Compound	Space group	Functional	Remark	Mean atomic volume [Å^3/atom]
InAlS2Se	Cmc21	rev-vdW-DF2	-	23.5
Y4CSeS	Imma, orthorhombic	DFT-r2SCAN	-	23.8
In3GaAs2Sb2	Pmm2, orthorhombic	DFT-PBEsol	-	29.9
Mo2S3Te	Cm, monoclinic	rev-vdW-DF2	-	19.8
Ta2Mo9	P-1, triclinic	DFT-PBEsol	doubtful: it relaxed to a cell whose proportions differ from the given one's by over 8%	15.7
RhCu5	R32, rhombohedral	DFT-r2SCAN	-	12.0
TaV5Si2	P-4m2, tetragonal	DFT-PBEsol	-	13.2
HfZr4In	P2/m, monoclinic	DFT-HSE06	-	22.7
CrFeCo4	P-1, triclinic	DFT-r2SCAN	doubtful: the cells may be in different spin or electronic states, so their differences needn't come from the stated change	11.2
YB2C	Pbam, orthorhombic	r2SCAN+D3(BJ)	-	10.6
ZnAc2O4	I4/mmm	DFT-r2SCAN	-	14.9
BaV2F6	P-31m, trigonal	DFT-PBEsol	not the ground state	15.9